Relaxed structures from a DFT study of these cases:
- the reaction Al(OiPr)2* + F* + iPrOH(g) → Al(OiPr)3* + HF(g) at a top Al atom (originally bonded to 3 F and 3 O) on fluorinated α-Al2O3(0001), with 10.2 F per nm²
- the reaction Al(OiPr)3* → Al vacancy + Al(OiPr)3(g) at a top Al atom (originally bonded to 3 F and 3 O) on fluorinated α-Al2O3(0001), with 10.2 F per nm²
- the reaction Al* + 3 F* → Al vacancy + AlF3(g) at a top Al atom (originally bonded to 3 F and 3 O) on fluorinated α-Al2O3(0001), with 10.2 F per nm²
- the reaction Al* + 3 F* + 3 iPrOH(g) → Al vacancy + Al(OiPr)3(g) + 3 HF(g) at a top Al atom (originally bonded to 3 F and 3 O) on fluorinated α-Al2O3(0001), with 10.2 F per nm²
- a top Al atom (originally bonded to 3 F and 3 O) carrying 2 OiPr (the surface has 2 F fewer) on fluorinated α-Al2O3(0001), with 10.2 F per nm²
- a top Al atom (originally bonded to 3 F and 3 O) carrying 3 OiPr (the surface has 3 F fewer) on fluorinated α-Al2O3(0001), with 10.2 F per nm²

They can include metastable forms and reference structures, such as a clean host or a free molecule. Learned potentials proposed many of the starting structures, and made any amorphous part.

A slab (Al56C9F25H21O73), relaxed in r2SCAN+rVV10 with the first 42 atoms held:
184
Lattice="12.5758 0 0 -6.2879 10.891 0 0 0 30" pbc="T T F"
F 8.126 1.446 6.001
F 3.639 3.002 6.001
F -0.848 4.56 6
F 7.23 6.113 6.001
F 2.74 7.672 6
F -1.755 9.225 6
F 6.331 10.783 6
Al 0.031 0.167 7.603
Al 8.114 1.724 7.604
Al 3.624 3.28 7.603
Al -0.867 4.836 7.604
Al 7.217 6.391 7.604
Al 2.726 7.947 7.604
Al -1.766 9.503 7.603
F 8.436 0.029 8.319
F 3.944 1.584 8.319
F -0.547 3.14 8.318
F 7.538 4.697 8.318
F 3.046 6.253 8.318
F -1.445 7.808 8.318
F 6.639 9.364 8.318
O 11.106 0.622 8.385
O 1.325 1.072 8.357
O 6.614 2.178 8.385
O 9.409 2.628 8.357
O 2.123 3.734 8.385
O 4.918 4.184 8.357
O -2.368 5.29 8.385
O 0.427 5.74 8.357
O 5.716 6.846 8.385
O -4.065 7.295 8.357
O 1.225 8.402 8.385
O 4.02 8.852 8.357
O -3.267 9.957 8.384
O -0.472 10.407 8.357
Al 5.508 1.033 9.221
Al 1.017 2.589 9.221
Al 9.102 4.145 9.221
Al 4.61 5.701 9.221
Al 0.118 7.257 9.221
Al -4.372 8.813 9.221
Al 3.712 10.369 9.221
Al 6.253 3.582 9.548
Al 1.767 5.134 9.534
Al -2.731 6.69 9.533
Al 5.365 8.253 9.536
Al 0.864 9.813 9.541
Al 2.665 0.472 9.55
Al 10.744 2.022 9.552
O 4.305 0.107 10.481
O 6.817 0.53 10.509
O 9.6 0.897 10.485
O -0.2 1.665 10.469
O 2.325 2.084 10.486
O 5.13 2.458 10.484
O 7.864 3.224 10.481
O 10.403 3.636 10.476
O 0.629 4.01 10.46
O 3.389 4.79 10.454
O 5.918 5.206 10.48
O 8.71 5.566 10.465
O -1.098 6.326 10.46
O 1.426 6.745 10.473
O 4.228 7.132 10.462
O 6.988 7.89 10.469
O -3.065 8.287 10.47
O -0.272 8.69 10.475
O 2.49 9.448 10.477
O 5.017 9.862 10.488
O -4.765 10.234 10.458
Al 0.02 0.015 11.301
Al 8.091 1.583 11.342
Al 3.606 3.135 11.307
Al -0.885 4.65 11.276
Al 7.202 6.234 11.3
Al 2.72 7.778 11.273
Al -1.811 9.335 11.301
Al 0.887 2.583 11.837
Al 8.95 4.156 11.826
Al 4.494 5.711 11.808
Al -0.022 7.226 11.78
Al -4.5 8.813 11.812
Al 3.594 10.383 11.816
Al 5.372 1.05 11.86
O 11.168 0.513 12.621
O 3.86 1.718 12.643
O 9.175 2.52 12.629
O 2.176 3.639 12.622
O 4.693 4.084 12.609
O -2.322 5.201 12.615
O 0.218 5.597 12.631
O 2.987 6.375 12.644
O 5.769 6.767 12.628
O -1.483 7.944 12.635
O 1.297 8.235 12.57
O -3.192 9.826 12.561
O 8.323 0.142 12.697
O 1.117 0.926 12.666
O 6.663 2.013 12.747
O -0.633 3.246 12.653
O 7.443 4.835 12.66
O 8.304 7.152 12.654
O 3.794 8.721 12.657
O 6.576 9.483 12.651
O -0.647 10.317 12.756
Al 0.959 9.775 13.38
Al -2.62 6.825 13.524
Al 2.761 0.601 13.615
Al 6.254 3.698 13.625
Al 1.849 5.242 13.554
Al 5.45 8.366 13.569
Al 10.758 2.101 13.661
Al -0.98 4.693 13.84
Al 12.466 0.027 13.892
Al 3.512 3.125 13.916
Al 7.084 6.249 13.899
Al 2.616 7.789 13.882
Al -1.948 9.402 13.944
Al 8.023 1.645 14.008
O 2.353 2.038 14.739
F 5.061 2.781 14.699
O 7.668 3.232 14.701
O -2.051 3.613 14.734
O 5.953 5.17 14.749
O -1.302 6.209 14.723
O 1.485 6.676 14.713
O -3.007 8.148 14.718
O 2.199 9.354 14.704
O 5.04 9.758 14.717
O 9.561 1.167 14.788
O -0.404 1.535 14.777
F 0.563 4.17 14.805
O 3.151 4.67 14.754
F 4.123 7.263 14.849
O 6.782 7.775 14.762
F -0.319 8.817 14.792
O -2.464 10.773 14.795
F -4.979 10.341 14.915
F 8.619 5.668 14.994
Al 3.526 10.382 15.296
Al 0.866 2.474 15.49
Al 9.01 3.969 15.451
Al 4.444 5.55 15.504
Al -0.023 7.124 15.456
Al -4.477 8.697 15.482
H 5.312 0.679 15.707
O 7.357 0.929 15.877
C 6.012 0.809 16.525
H 5.969 2.97 16.808
H 0.205 9.629 16.948
O 9.038 3.146 17.035
O 3.462 10.842 17.016
Al 8.613 1.361 17.089
F 0.758 2.744 17.113
H -2.295 5.553 17.147
F 4.446 5.741 17.137
F -0.034 7.246 17.095
H 4.81 8.469 17.082
F -4.498 8.759 17.128
C 5.646 2.061 17.313
H 4.557 2.103 17.399
C -0.305 10.469 17.41
H -1.158 4.246 17.581
H -1.345 10.176 17.575
H 6.101 10.572 17.558
H 3.13 8.295 17.672
C -2.024 4.818 17.917
H 7.832 5.387 17.931
C 4.122 8.689 17.903
C 4.079 10.172 18.18
H 6.06 2.041 18.321
C 9.386 3.921 18.259
H 0.156 10.652 18.382
C 5.442 10.785 18.402
H 11.668 0.976 18.532
F 8.227 1.294 18.712
C 8.152 4.673 18.699
H -1.73 5.403 18.789
H 4.493 8.151 18.775
H 7.33 3.991 18.908
H 9.667 3.178 19.004
H 3.412 10.39 19.016
H 5.901 10.356 19.294
H 8.372 5.245 19.601

A slab (Al56C9F25H21O73), relaxed in r2SCAN+rVV10 with the first 42 atoms held:
184
Lattice="12.5758 0 0 -6.2879 10.891 0 0 0 30" pbc="T T F"
F 8.126 1.446 6.001
F 3.639 3.002 6.001
F -0.848 4.56 6
F 7.23 6.113 6.001
F 2.74 7.672 6
F -1.755 9.225 6
F 6.331 10.783 6
Al 0.031 0.167 7.603
Al 8.114 1.724 7.604
Al 3.624 3.28 7.603
Al -0.867 4.836 7.604
Al 7.217 6.391 7.604
Al 2.726 7.947 7.604
Al -1.766 9.503 7.603
F 8.436 0.029 8.319
F 3.944 1.584 8.319
F -0.547 3.14 8.318
F 7.538 4.697 8.318
F 3.046 6.253 8.318
F -1.445 7.808 8.318
F 6.639 9.364 8.318
O 11.106 0.622 8.385
O 1.325 1.072 8.357
O 6.614 2.178 8.385
O 9.409 2.628 8.357
O 2.123 3.734 8.385
O 4.918 4.184 8.357
O -2.368 5.29 8.385
O 0.427 5.74 8.357
O 5.716 6.846 8.385
O -4.065 7.295 8.357
O 1.225 8.402 8.385
O 4.02 8.852 8.357
O -3.267 9.957 8.384
O -0.472 10.407 8.357
Al 5.508 1.033 9.221
Al 1.017 2.589 9.221
Al 9.102 4.145 9.221
Al 4.61 5.701 9.221
Al 0.118 7.257 9.221
Al -4.372 8.813 9.221
Al 3.712 10.369 9.221
Al 6.253 3.582 9.548
Al 1.767 5.134 9.534
Al -2.731 6.69 9.533
Al 5.365 8.253 9.536
Al 0.864 9.813 9.542
Al 2.665 0.472 9.55
Al 10.744 2.022 9.552
O 4.305 0.107 10.481
O 6.817 0.53 10.509
O 9.6 0.897 10.485
O -0.2 1.665 10.47
O 2.325 2.084 10.486
O 5.13 2.458 10.484
O 7.864 3.224 10.481
O 10.402 3.635 10.476
O 0.629 4.01 10.46
O 3.389 4.79 10.454
O 5.918 5.206 10.48
O 8.71 5.566 10.465
O -1.098 6.326 10.46
O 1.426 6.745 10.473
O 4.228 7.132 10.462
O 6.988 7.89 10.469
O -3.065 8.287 10.47
O -0.272 8.69 10.475
O 2.49 9.448 10.477
O 5.017 9.862 10.488
O -4.765 10.234 10.458
Al 0.021 0.015 11.301
Al 8.091 1.583 11.342
Al 3.605 3.136 11.307
Al -0.885 4.65 11.276
Al 7.201 6.234 11.3
Al 2.72 7.778 11.273
Al -1.81 9.335 11.302
Al 0.886 2.583 11.837
Al 8.949 4.156 11.826
Al 4.494 5.711 11.808
Al -0.022 7.226 11.78
Al -4.5 8.813 11.812
Al 3.594 10.383 11.816
Al 5.372 1.05 11.86
O 11.167 0.513 12.621
O 3.859 1.718 12.643
O 9.174 2.52 12.629
O 2.176 3.639 12.622
O 4.693 4.084 12.609
O -2.322 5.202 12.616
O 0.217 5.597 12.631
O 2.987 6.375 12.644
O 5.769 6.766 12.628
O -1.483 7.944 12.635
O 1.297 8.235 12.57
O -3.192 9.826 12.561
O 8.323 0.142 12.697
O 1.116 0.926 12.666
O 6.662 2.013 12.747
O -0.633 3.246 12.653
O 7.443 4.835 12.661
O 8.304 7.152 12.655
O 3.795 8.721 12.657
O 6.576 9.483 12.65
O -0.647 10.316 12.755
Al 0.959 9.775 13.38
Al -2.62 6.826 13.524
Al 2.761 0.6 13.615
Al 6.254 3.698 13.625
Al 1.849 5.242 13.554
Al 5.45 8.367 13.569
Al 10.757 2.101 13.661
Al -0.981 4.693 13.84
Al 12.466 0.027 13.892
Al 3.512 3.125 13.916
Al 7.085 6.249 13.899
Al 2.616 7.789 13.882
Al -1.947 9.403 13.945
Al 8.023 1.645 14.007
O 2.353 2.038 14.739
F 5.061 2.782 14.7
O 7.667 3.231 14.702
O -2.052 3.613 14.734
O 5.953 5.17 14.749
O -1.302 6.209 14.723
O 1.485 6.676 14.713
O -3.007 8.148 14.719
O 2.199 9.354 14.704
O 5.041 9.759 14.716
O 9.56 1.166 14.788
O -0.404 1.535 14.777
F 0.563 4.17 14.805
O 3.151 4.67 14.754
F 4.123 7.263 14.849
O 6.782 7.776 14.761
F -0.319 8.817 14.791
O -2.462 10.774 14.795
F -4.978 10.342 14.913
F 8.618 5.667 14.995
Al 3.526 10.381 15.296
Al 0.866 2.475 15.49
Al 9.01 3.968 15.453
Al 4.444 5.55 15.504
Al -0.023 7.125 15.455
Al -4.477 8.697 15.482
H 5.307 0.694 15.713
O 7.355 0.927 15.881
C 6.008 0.822 16.53
H 5.988 2.984 16.806
H 0.148 9.629 16.947
O 9.039 3.144 17.036
O 3.461 10.838 17.016
Al 8.613 1.358 17.091
F 0.758 2.746 17.112
H -2.307 5.558 17.143
F 4.446 5.74 17.137
F -0.034 7.25 17.095
H 4.851 8.487 17.078
F -4.501 8.762 17.128
C 5.656 2.08 17.314
H 4.569 2.134 17.403
C -0.321 10.486 17.42
H -1.158 4.256 17.566
H -1.365 10.229 17.615
H 6.102 10.62 17.551
H 3.174 8.284 17.666
C -2.025 4.821 17.91
H 7.826 5.372 17.948
C 4.159 8.695 17.898
C 4.09 10.176 18.178
H 6.072 2.058 18.322
C 9.393 3.917 18.258
H 0.172 10.658 18.378
C 5.442 10.812 18.4
H 11.648 1.001 18.539
F 8.235 1.293 18.716
C 8.159 4.661 18.712
H -1.728 5.407 18.78
H 4.537 8.163 18.771
H 7.345 3.973 18.93
H 9.685 3.173 18.999
H 3.421 10.38 19.014
H 5.913 10.385 19.286
H 8.385 5.234 19.612

A slab (Al56C9F25H21O73), relaxed in r2SCAN+rVV10 with the first 42 atoms held:
184
Lattice="12.5758 0 0 -6.2879 10.891 0 0 0 30" pbc="T T F"
F 8.126 1.446 6.001
F 3.639 3.002 6.001
F -0.848 4.56 6
F 7.23 6.113 6.001
F 2.74 7.672 6
F -1.755 9.225 6
F 6.331 10.783 6
Al 0.031 0.167 7.603
Al 8.114 1.724 7.604
Al 3.624 3.28 7.603
Al -0.867 4.836 7.604
Al 7.217 6.391 7.604
Al 2.726 7.947 7.604
Al -1.766 9.503 7.603
F 8.436 0.029 8.319
F 3.944 1.584 8.319
F -0.547 3.14 8.318
F 7.538 4.697 8.318
F 3.046 6.253 8.318
F -1.445 7.808 8.318
F 6.639 9.364 8.318
O 11.106 0.622 8.385
O 1.325 1.072 8.357
O 6.614 2.178 8.385
O 9.409 2.628 8.357
O 2.123 3.734 8.385
O 4.918 4.184 8.357
O -2.368 5.29 8.385
O 0.427 5.74 8.357
O 5.716 6.846 8.385
O -4.065 7.295 8.357
O 1.225 8.402 8.385
O 4.02 8.852 8.357
O -3.267 9.957 8.384
O -0.472 10.407 8.357
Al 5.508 1.033 9.221
Al 1.017 2.589 9.221
Al 9.102 4.145 9.221
Al 4.61 5.701 9.221
Al 0.118 7.257 9.221
Al -4.372 8.813 9.221
Al 3.712 10.369 9.221
Al 2.665 0.472 9.55
Al 6.254 3.582 9.548
Al 1.767 5.134 9.534
Al -2.731 6.69 9.532
Al 5.366 8.253 9.536
Al 0.864 9.813 9.541
Al 10.744 2.022 9.553
O 4.305 0.107 10.479
O 6.817 0.53 10.509
O 9.6 0.897 10.487
O -0.201 1.664 10.47
O 2.324 2.084 10.487
O 5.13 2.459 10.483
O 7.865 3.224 10.483
O 10.402 3.635 10.477
O 0.628 4.01 10.461
O 3.389 4.791 10.453
O 5.919 5.207 10.48
O 8.711 5.566 10.464
O -1.098 6.325 10.46
O 1.426 6.745 10.473
O 4.228 7.133 10.461
O 6.988 7.891 10.469
O -3.064 8.287 10.469
O -0.271 8.69 10.473
O 2.49 9.449 10.477
O 5.017 9.863 10.489
O -4.765 10.235 10.458
Al 0.02 0.015 11.303
Al 8.091 1.583 11.345
Al 3.606 3.136 11.307
Al -0.885 4.65 11.277
Al 7.203 6.234 11.3
Al 2.72 7.779 11.272
Al -1.81 9.335 11.298
Al 0.886 2.583 11.838
Al 8.951 4.154 11.827
Al 4.495 5.713 11.808
Al -0.02 7.225 11.779
Al -4.5 8.813 11.812
Al 3.593 10.383 11.817
Al 5.372 1.051 11.858
O 11.163 0.513 12.627
O 3.859 1.719 12.642
O 9.175 2.518 12.634
O 2.176 3.64 12.623
O 4.693 4.086 12.607
O -2.32 5.201 12.615
O 0.219 5.596 12.631
O 2.988 6.376 12.644
O 5.771 6.767 12.628
O -1.481 7.944 12.63
O 1.297 8.235 12.567
O -3.192 9.827 12.557
O 8.323 0.143 12.702
O 1.115 0.926 12.667
O 6.662 2.014 12.746
O -0.633 3.245 12.654
O 7.445 4.836 12.66
O 8.306 7.151 12.652
O 3.795 8.721 12.654
O 6.576 9.483 12.651
O -0.648 10.318 12.753
Al 0.956 9.775 13.381
Al -2.616 6.825 13.52
Al 2.761 0.602 13.612
Al 6.255 3.702 13.622
Al 1.85 5.243 13.555
Al 5.452 8.365 13.57
Al 10.754 2.101 13.666
Al -0.979 4.692 13.841
Al 12.466 0.025 13.895
Al 3.511 3.128 13.915
Al 7.089 6.252 13.901
Al 2.616 7.789 13.878
Al -1.947 9.404 13.938
Al 8.013 1.643 14.014
O 2.353 2.038 14.738
F 5.06 2.788 14.694
O 7.666 3.234 14.701
O -2.052 3.614 14.734
O 5.955 5.174 14.749
O -1.299 6.209 14.722
O 1.487 6.676 14.713
O -3.001 8.147 14.709
O 2.198 9.352 14.7
O 5.037 9.756 14.713
O 9.549 1.169 14.814
O -0.408 1.534 14.779
F 0.564 4.167 14.808
O 3.153 4.673 14.755
F 4.126 7.269 14.846
O 6.789 7.779 14.763
F -0.315 8.818 14.783
O -2.468 10.771 14.792
F -4.983 10.34 14.922
F 8.621 5.668 14.995
Al 3.524 10.374 15.295
Al 0.866 2.47 15.491
Al 9.01 3.969 15.453
Al 4.447 5.557 15.503
Al -0.022 7.127 15.454
Al -4.464 8.698 15.482
H 5.271 0.755 15.697
O 7.323 0.925 15.864
C 5.972 0.868 16.514
H 6.024 3.031 16.792
H -0.012 9.653 16.926
O 9.037 3.132 17.028
O 3.447 10.813 17.018
Al 8.605 1.345 17.058
F 0.76 2.729 17.115
F 4.444 5.784 17.132
F -0.039 7.27 17.092
F -4.432 8.735 17.128
H -2.289 5.533 17.152
H 3.312 8.105 17.24
C 5.657 2.138 17.295
H 5.611 9.173 17.3
H 4.571 2.228 17.373
C -0.41 10.54 17.408
H -1.15 4.221 17.57
H -1.465 10.352 17.624
C -2.013 4.791 17.915
H 7.845 5.367 17.955
C 3.035 8.689 18.123
H 1.96 8.866 18.11
H 5.843 10.732 18.116
C 5.314 9.778 18.158
C 3.818 9.978 18.185
H 6.062 2.102 18.306
C 9.397 3.893 18.256
H 0.113 10.684 18.355
F 8.194 1.277 18.677
C 8.171 4.647 18.714
H -1.715 5.37 18.79
H 7.349 3.967 18.928
H 9.683 3.142 18.992
H 3.274 8.067 18.987
H 5.635 9.248 19.055
H 3.515 10.564 19.052
H 8.402 5.212 19.618

A slab (Al56C9F25H21O73), relaxed in r2SCAN+rVV10 with the first 42 atoms held:
184
Lattice="12.5758 0 0 -6.2879 10.891 0 0 0 30" pbc="T T F"
F 8.126 1.446 6.001
F 3.639 3.002 6.001
F -0.848 4.56 6
F 7.23 6.113 6.001
F 2.74 7.672 6
F -1.755 9.225 6
F 6.331 10.783 6
Al 0.031 0.167 7.603
Al 8.114 1.724 7.604
Al 3.624 3.28 7.603
Al -0.867 4.836 7.604
Al 7.217 6.391 7.604
Al 2.726 7.947 7.604
Al -1.766 9.503 7.603
F 8.436 0.029 8.319
F 3.944 1.584 8.319
F -0.547 3.14 8.318
F 7.538 4.697 8.318
F 3.046 6.253 8.318
F -1.445 7.808 8.318
F 6.639 9.364 8.318
O 11.106 0.622 8.385
O 1.325 1.072 8.357
O 6.614 2.178 8.385
O 9.409 2.628 8.357
O 2.123 3.734 8.385
O 4.918 4.184 8.357
O -2.368 5.29 8.385
O 0.427 5.74 8.357
O 5.716 6.846 8.385
O -4.065 7.295 8.357
O 1.225 8.402 8.385
O 4.02 8.852 8.357
O -3.267 9.957 8.384
O -0.472 10.407 8.357
Al 5.508 1.033 9.221
Al 1.017 2.589 9.221
Al 9.102 4.145 9.221
Al 4.61 5.701 9.221
Al 0.118 7.257 9.221
Al -4.372 8.813 9.221
Al 3.712 10.369 9.221
Al 10.756 2.029 9.542
Al 6.247 3.586 9.542
Al 1.767 5.133 9.539
Al -2.731 6.692 9.537
Al 5.365 8.252 9.541
Al 0.862 9.806 9.535
Al 2.664 0.471 9.555
O 4.304 0.105 10.484
O 6.817 0.524 10.481
O 9.61 0.899 10.464
O -0.199 1.665 10.473
O 2.323 2.084 10.49
O 5.126 2.458 10.479
O 7.867 3.235 10.458
O 10.408 3.643 10.47
O 0.629 4.009 10.464
O 3.389 4.789 10.457
O 5.918 5.204 10.485
O 8.706 5.571 10.473
O -1.099 6.327 10.463
O 1.426 6.745 10.475
O 4.23 7.132 10.466
O 6.986 7.889 10.478
O -3.066 8.287 10.477
O -0.272 8.69 10.477
O 2.494 9.446 10.475
O 5.019 9.863 10.494
O -4.765 10.232 10.466
Al 8.091 1.583 11.241
Al 0.025 0.016 11.312
Al 3.603 3.136 11.318
Al -0.881 4.653 11.287
Al 7.191 6.235 11.318
Al 2.722 7.775 11.281
Al -1.81 9.334 11.315
Al 0.889 2.58 11.846
Al 8.954 4.182 11.815
Al 4.491 5.707 11.82
Al -0.022 7.226 11.786
Al -4.501 8.81 11.826
Al 3.605 10.377 11.812
Al 5.361 1.053 11.856
O 8.321 0.156 12.639
O 11.167 0.514 12.626
O 3.856 1.718 12.646
O 9.206 2.533 12.568
O 2.174 3.641 12.63
O 4.691 4.079 12.621
O -2.318 5.203 12.619
O 0.214 5.597 12.638
O 2.985 6.381 12.65
O 5.772 6.754 12.643
O -1.479 7.947 12.643
O 1.298 8.242 12.572
O -3.192 9.822 12.579
O 1.112 0.921 12.677
O 6.673 2.029 12.686
O -0.633 3.242 12.667
O 7.449 4.808 12.687
O 8.303 7.141 12.67
O 3.791 8.725 12.667
O 6.569 9.474 12.669
O -0.643 10.322 12.744
Al 0.962 9.792 13.357
Al -2.613 6.83 13.531
Al 2.772 0.596 13.638
Al 1.846 5.249 13.561
Al 5.44 8.359 13.597
Al 10.78 2.092 13.672
Al 6.241 3.669 13.659
Al 8.123 1.709 13.782
Al 12.462 0.014 13.908
Al 3.507 3.121 13.932
Al -1.001 4.686 13.862
Al 7.09 6.225 13.924
Al 2.608 7.812 13.897
Al -1.938 9.411 13.974
O 2.337 2.035 14.743
F 5.053 2.759 14.714
O 7.631 3.091 14.741
O 10.484 3.591 14.733
O -1.305 6.21 14.73
O 1.482 6.69 14.717
O -3.011 8.146 14.73
O 2.179 9.404 14.707
O 5.01 9.771 14.737
O 9.481 1.154 14.752
O -0.418 1.523 14.797
F 0.544 4.166 14.819
O 3.143 4.67 14.762
O 5.953 5.145 14.768
F 4.123 7.264 14.846
O 6.776 7.76 14.779
F -0.326 8.817 14.811
O -2.418 10.801 14.806
F -4.973 10.328 14.927
F 8.585 5.577 15.027
Al 3.501 10.427 15.362
Al 0.857 2.472 15.508
Al 8.969 3.856 15.516
Al 4.442 5.541 15.517
Al -0.028 7.132 15.471
Al -4.483 8.678 15.503
H 4.431 1.471 16.591
O 7.133 0.978 16.885
H -1.169 10.037 16.863
H -2.388 5.66 17.018
H 4.914 8.529 16.964
O 9.785 0.021 17.087
F 0.743 2.757 17.125
F 4.441 5.766 17.144
F -0.022 7.224 17.11
F -4.51 8.73 17.148
O 9.067 3.161 17.157
H 5.272 2.791 17.446
H 6.177 10.683 17.393
C 4.91 1.762 17.524
Al 8.652 1.394 17.555
H -1.208 4.455 17.603
H 3.265 8.325 17.634
C 6.047 0.809 17.834
H 7.714 5.432 17.753
C 4.267 8.719 17.823
C -0.703 10.259 17.824
C -2.105 5.02 17.863
H 0.129 9.574 17.993
C 4.231 10.188 18.165
H 4.167 1.723 18.325
C 9.345 4.108 18.283
C 5.594 10.817 18.307
H 11.81 0.993 18.523
C 8.056 4.828 18.602
H -1.45 10.09 18.602
H -1.852 5.701 18.676
H 4.682 8.152 18.656
H 6.433 1.041 18.839
H 7.266 4.124 18.867
H 9.648 3.478 19.116
H 6.143 10.336 19.118
H 3.639 10.352 19.065
F 8.804 1.43 19.214
H 8.209 5.509 19.44

A slab (Al56C9F25H21O73), relaxed in r2SCAN+rVV10 with the first 42 atoms held:
184
Lattice="12.5758 0 0 -6.2879 10.891 0 0 0 30" pbc="T T F"
F 8.126 1.446 6.001
F 3.639 3.002 6.001
F -0.848 4.56 6
F 7.23 6.113 6.001
F 2.74 7.672 6
F -1.755 9.225 6
F 6.331 10.783 6
Al 0.031 0.167 7.603
Al 8.114 1.724 7.604
Al 3.624 3.28 7.603
Al -0.867 4.836 7.604
Al 7.217 6.391 7.604
Al 2.726 7.947 7.604
Al -1.766 9.503 7.603
F 8.436 0.029 8.319
F 3.944 1.584 8.319
F -0.547 3.14 8.318
F 7.538 4.697 8.318
F 3.046 6.253 8.318
F -1.445 7.808 8.318
F 6.639 9.364 8.318
O 11.106 0.622 8.385
O 1.325 1.072 8.357
O 6.614 2.178 8.385
O 9.409 2.628 8.357
O 2.123 3.734 8.385
O 4.918 4.184 8.357
O -2.368 5.29 8.385
O 0.427 5.74 8.357
O 5.716 6.846 8.385
O -4.065 7.295 8.357
O 1.225 8.402 8.385
O 4.02 8.852 8.357
O -3.267 9.957 8.384
O -0.472 10.407 8.357
Al 5.508 1.033 9.221
Al 1.017 2.589 9.221
Al 9.102 4.145 9.221
Al 4.61 5.701 9.221
Al 0.118 7.257 9.221
Al -4.372 8.813 9.221
Al 3.712 10.369 9.221
Al 2.67 0.475 9.543
Al 10.746 2.029 9.536
Al 1.765 5.134 9.546
Al -2.728 6.693 9.54
Al 5.364 8.249 9.532
Al 0.866 9.809 9.543
Al 6.251 3.58 9.551
O 6.993 7.889 10.449
O 4.3 0.115 10.475
O 6.814 0.521 10.493
O 9.608 0.903 10.464
O -0.204 1.676 10.459
O 2.324 2.089 10.49
O 5.12 2.453 10.49
O 7.876 3.225 10.463
O 10.411 3.641 10.487
O 0.622 4.016 10.484
O 3.384 4.777 10.469
O 5.914 5.197 10.478
O 8.717 5.569 10.472
O -1.101 6.333 10.479
O 1.42 6.749 10.496
O 4.224 7.123 10.46
O -3.055 8.306 10.478
O -0.265 8.683 10.48
O 2.493 9.439 10.466
O 5.016 9.858 10.47
O -4.749 10.244 10.459
Al 0.02 0.011 11.278
Al 8.084 1.569 11.297
Al 3.604 3.121 11.325
Al -0.897 4.68 11.312
Al 7.195 6.239 11.299
Al 2.721 7.781 11.287
Al -1.782 9.353 11.29
Al 0.889 2.599 11.814
Al 8.94 4.173 11.821
Al 4.492 5.687 11.81
Al -0.009 7.244 11.825
Al -4.474 8.812 11.806
Al 3.594 10.353 11.791
Al 5.365 1.05 11.872
O 8.389 0.141 12.642
O 11.189 0.484 12.577
O 1.083 0.977 12.645
O 9.189 2.526 12.613
O 4.689 4.053 12.633
O 7.431 4.805 12.646
O 2.98 6.366 12.648
O 5.774 6.736 12.608
O 8.308 7.166 12.623
O 1.286 8.293 12.641
O 3.8 8.701 12.64
O 6.575 9.468 12.571
O -3.171 9.849 12.603
O 3.839 1.667 12.704
O 6.692 2.046 12.674
O -0.641 3.233 12.699
O 2.168 3.614 12.658
O -2.309 5.153 12.664
O 0.208 5.582 12.671
O -1.501 7.908 12.671
O -0.667 10.286 12.708
Al 10.747 2.041 13.441
Al 5.476 8.339 13.509
Al 0.973 9.904 13.528
Al 1.856 5.237 13.558
Al -2.677 6.794 13.623
Al 2.635 0.527 13.656
Al 6.294 3.665 13.664
Al 8.063 1.629 13.92
Al 3.545 3.098 13.931
Al -1.033 4.654 13.929
Al 7.112 6.235 13.892
Al 2.614 7.787 13.892
Al -1.886 9.341 13.869
Al 6.277 10.839 13.88
O 5.092 9.718 14.644
F 7.012 0.4 14.715
F 8.713 5.713 14.664
O 1.486 6.655 14.733
O 6.788 7.77 14.717
O -4.791 10.437 14.744
F -2.23 10.829 14.737
O 9.634 1.121 14.757
O -0.494 1.507 14.77
O 2.404 2.011 14.829
F 5.084 2.748 14.754
O 7.696 3.131 14.785
O 3.158 4.646 14.765
O 5.986 5.146 14.754
O -1.292 6.187 14.796
F 4.137 7.225 14.836
O -2.98 8.237 14.751
F -0.317 8.857 14.816
O 2.294 9.312 14.793
O 10.506 3.506 14.945
F 0.562 4.103 14.863
Al 3.621 10.322 15.314
Al 0.867 2.413 15.45
Al -4.533 8.812 15.418
Al 4.47 5.537 15.492
Al -0.013 7.159 15.465
Al 8.879 3.976 15.782
Al 10.775 1.916 16.154
O 10.523 0.173 16.848
H 5.069 8.447 16.755
O -0.119 2.447 16.943
H 6.912 1.709 16.953
O 9.431 2.707 17.031
F 8.45 5.08 16.964
F 4.366 5.699 17.13
F 0.047 7.444 17.086
F -4.612 8.892 17.077
H 2.108 3.922 17.235
H -0.052 5.164 17.37
H 6.118 10.506 17.507
H 6.814 3.342 17.647
C 4.771 8.858 17.718
C 7.146 2.317 17.827
C 5.079 10.335 17.806
H 3.706 8.671 17.896
H 2.276 2.336 18.051
C 0.282 3.189 18.141
C 1.791 3.315 18.096
H -1.495 4.432 18.09
C 8.623 2.271 18.168
C -0.413 4.527 18.176
H 8.909 1.233 18.346
H 5.339 8.309 18.469
H 6.58 1.923 18.674
H -0.015 2.572 18.992
H 2.166 3.838 18.976
H -0.188 5.045 19.109
H 11.203 1.072 19.227
H 8.727 4.163 19.181
C 4.834 10.876 19.196
C 8.962 3.117 19.378
H 10.019 3.036 19.639
H 3.84 10.597 19.553
H 5.573 10.459 19.882
H 8.379 2.777 20.236
